{"formula": "AgBiS2", "sg": "C2/c", "xc": "DFT-r2SCAN", "electron density of states mass [m_e]": 1.3, "effective density of conduction states at 300 K [per cm³]": 3.7e+19, "distance to the next conduction band [eV]": 0.00, "hole mass [m_e]": 0.62, "hole density of states mass [m_e]": 1.4, "effective density of valence states at 300 K [per cm³]": 4.1e+19}
{"formula": "antifluorite Rb2S", "sg": "Fm-3m", "xc": "r²SCAN+rVV10", "electron density of states mass [m_e]": 0.36, "effective density of conduction states at 300 K [per cm³]": 5.3e+18, "distance to the next conduction band [eV]": 2.73, "hole mass [m_e]": 4.5, "hole density of states mass [m_e]": 17, "effective density of valence states at 300 K [per cm³]": 1.8e+21}
{"formula": "BaYb2O4", "sg": "Pnma", "xc": "DFT-r2SCAN", "electron density of states mass [m_e]": 15, "effective density of conduction states at 300 K [per cm³]": 1.5e+21, "distance to the next conduction band of its spin [eV]": 0.00, "distance to the conduction bottom of the other spin [eV]": 2.50, "hole mass [m_e]": 2.6, "hole density of states mass [m_e]": 1.6}
{"formula": "CdNiF4", "sg": "Cmmm", "xc": "r²SCAN+U", "electron density of states mass [m_e]": 0.49, "effective density of conduction states at 300 K [per cm³]": 8.6e+18, "distance to the next conduction band of its spin [eV]": 1.25, "hole mass [m_e]": 1.9, "hole density of states mass [m_e]": 1.9, "effective density of valence states at 300 K [per cm³]": 6.7e+19}
{"formula": "AuCl", "sg": "P42/ncm", "xc": "r²SCAN+rVV10", "electron density of states mass [m_e]": 1.5, "effective density of conduction states at 300 K [per cm³]": 4.5e+19, "distance to the next conduction band [eV]": 0.39, "hole mass [m_e]": 0.80, "hole density of states mass [m_e]": 1.9, "effective density of valence states at 300 K [per cm³]": 6.8e+19}
{"formula": "Rb2GaVF6", "sg": "R-3m", "xc": "r²SCAN+U", "electron density of states mass [m_e]": 16, "effective density of conduction states at 300 K [per cm³]": 1.7e+21, "distance to the next conduction band of its spin [eV]": 1.75, "distance to the conduction bottom of the other spin [eV]": 1.20, "hole mass [m_e]": 47, "hole density of states mass [m_e]": 21}
{"formula": "KCeTe2", "sg": "R-3m", "xc": "r²SCAN+rVV10", "electron density of states mass [m_e]": 21, "effective density of conduction states at 300 K [per cm³]": 2.5e+21, "distance to the next conduction band of its spin [eV]": 0.00, "hole density of states mass [m_e]": 28, "effective density of valence states at 300 K [per cm³]": 3.7e+21, "distance to the next valence band of its spin [eV]": 0.81}
{"formula": "Lu3TaO7", "sg": "C222_1", "xc": "DFT-r2SCAN", "electron density of states mass [m_e]": 1.9, "effective density of conduction states at 300 K [per cm³]": 6.4e+19, "distance to the next conduction band [eV]": 0.08, "hole mass [m_e]": 1.9, "hole density of states mass [m_e]": 2.0, "effective density of valence states at 300 K [per cm³]": 7.2e+19}
{"formula": "RbAu2F7", "sg": "C2/c", "xc": "DFT-r2SCAN", "electron density of states mass [m_e]": 11, "effective density of conduction states at 300 K [per cm³]": 9e+20, "distance to the next conduction band [eV]": 0.06, "hole mass [m_e]": 4.9, "hole density of states mass [m_e]": 4.9, "effective density of valence states at 300 K [per cm³]": 2.7e+20}
{"formula": "RbHgTlTe", "sg": "F-43m", "xc": "r²SCAN+rVV10", "electron density of states mass [m_e]": 4.9, "effective density of conduction states at 300 K [per cm³]": 2.8e+20, "distance to the next conduction band [eV]": 0.26, "hole mass [m_e]": 1.2, "hole density of states mass [m_e]": 4.3, "effective density of valence states at 300 K [per cm³]": 2.2e+20}
{"formula": "Mn3Sn(PO4)6", "sg": "P1", "xc": "r²SCAN+U", "electron density of states mass [m_e]": 11, "effective density of conduction states at 300 K [per cm³]": 9e+20, "distance to the next conduction band of its spin [eV]": 0.01, "hole mass [m_e]": 29, "hole density of states mass [m_e]": 14, "effective density of valence states at 300 K [per cm³]": 1.3e+21}
{"formula": "Cs3HgH5", "sg": "I4/mcm", "xc": "DFT-r2SCAN", "electron density of states mass [m_e]": 2.3, "effective density of conduction states at 300 K [per cm³]": 8.5e+19, "distance to the next conduction band [eV]": 0.00, "hole mass [m_e]": 0.92, "hole density of states mass [m_e]": 0.88, "effective density of valence states at 300 K [per cm³]": 2.1e+19}
{"formula": "BiScSe3", "sg": "P21/m", "xc": "r²SCAN+rVV10", "electron density of states mass [m_e]": 1.3, "effective density of conduction states at 300 K [per cm³]": 3.7e+19, "distance to the next conduction band [eV]": 0.38, "hole mass [m_e]": 0.56, "hole density of states mass [m_e]": 1.2, "effective density of valence states at 300 K [per cm³]": 3.2e+19}
{"formula": "Na2Tl3RhF9", "sg": "P-3m1", "xc": "DFT-r2SCAN", "electron density of states mass [m_e]": 9.1, "effective density of conduction states at 300 K [per cm³]": 6.9e+20, "distance to the next conduction band of its spin [eV]": 2.31, "hole mass [m_e]": 3.5, "hole density of states mass [m_e]": 5.4, "effective density of valence states at 300 K [per cm³]": 3.2e+20}
{"formula": "NH4(HCl)4Cl", "sg": "I4_1/a", "xc": "r²SCAN+rVV10", "electron density of states mass [m_e]": 0.49, "effective density of conduction states at 300 K [per cm³]": 8.7e+18, "distance to the next conduction band [eV]": 1.15, "hole mass [m_e]": 6.8, "hole density of states mass [m_e]": 11, "effective density of valence states at 300 K [per cm³]": 9.7e+20}
{"formula": "KHoMo2O8", "sg": "Pbcn", "xc": "DFT-r2SCAN", "electron density of states mass [m_e]": 4.0, "effective density of conduction states at 300 K [per cm³]": 2e+20, "distance to the next conduction band [eV]": 0.00, "hole mass [m_e]": 3.7, "hole density of states mass [m_e]": 6.8, "effective density of valence states at 300 K [per cm³]": 4.4e+20}
{"formula": "CsScP2Se3S4", "sg": "C2", "xc": "r²SCAN+rVV10", "electron density of states mass [m_e]": 0.97, "effective density of conduction states at 300 K [per cm³]": 2.4e+19, "distance to the next conduction band [eV]": 0.42, "hole mass [m_e]": 2.8, "hole density of states mass [m_e]": 3.2, "effective density of valence states at 300 K [per cm³]": 1.4e+20}
{"formula": "Fr2SbCl5", "sg": "I4mm", "xc": "r²SCAN+rVV10", "electron density of states mass [m_e]": 1.2, "effective density of conduction states at 300 K [per cm³]": 3.1e+19, "distance to the next conduction band [eV]": 0.93, "hole mass [m_e]": 2.8, "hole density of states mass [m_e]": 6.2, "effective density of valence states at 300 K [per cm³]": 3.9e+20}
{"formula": "C7H7IN2O3", "sg": "P-1", "xc": "r²SCAN+rVV10", "electron density of states mass [m_e]": 6.1, "effective density of conduction states at 300 K [per cm³]": 3.7e+20, "distance to the next conduction band [eV]": 0.11, "hole mass [m_e]": 3.7, "hole density of states mass [m_e]": 5.6, "effective density of valence states at 300 K [per cm³]": 3.3e+20}
{"formula": "Cs2MnSiS4", "sg": "Fddd", "xc": "r²SCAN+rVV10", "electron density of states mass [m_e]": 4.6, "effective density of conduction states at 300 K [per cm³]": 2.5e+20, "distance to the next conduction band of its spin [eV]": 0.00, "hole mass [m_e]": 17, "hole density of states mass [m_e]": 8.5, "effective density of valence states at 300 K [per cm³]": 6.2e+20}
{"formula": "Bi2GaAlO6", "sg": "P21/c", "xc": "DFT-r2SCAN", "electron density of states mass [m_e]": 0.65, "effective density of conduction states at 300 K [per cm³]": 1.3e+19, "distance to the next conduction band [eV]": 1.39, "hole mass [m_e]": 1.5, "hole density of states mass [m_e]": 3.7, "effective density of valence states at 300 K [per cm³]": 1.8e+20}
{"formula": "CaTiTeO6", "sg": "P-31c", "xc": "DFT-r2SCAN", "electron density of states mass [m_e]": 1.8, "effective density of conduction states at 300 K [per cm³]": 6e+19, "distance to the next conduction band [eV]": 0.00, "hole mass [m_e]": 7.5, "hole density of states mass [m_e]": 17, "effective density of valence states at 300 K [per cm³]": 1.8e+21}
{"formula": "YZr5O12", "sg": "P1", "xc": "DFT-r2SCAN", "electron density of states mass [m_e]": 5.7, "effective density of conduction states at 300 K [per cm³]": 3.4e+20, "distance to the next conduction band of its spin [eV]": 3.27, "distance to the conduction bottom of the other spin [eV]": 3.35, "hole mass [m_e]": 4.0, "hole density of states mass [m_e]": 3.0}
{"formula": "CuAlSiSe4", "sg": "I-4", "xc": "DFT-r2SCAN", "electron density of states mass [m_e]": 2.0, "effective density of conduction states at 300 K [per cm³]": 7.2e+19, "distance to the next conduction band [eV]": 0.10, "hole mass [m_e]": 1.8, "hole density of states mass [m_e]": 7.2, "effective density of valence states at 300 K [per cm³]": 4.8e+20}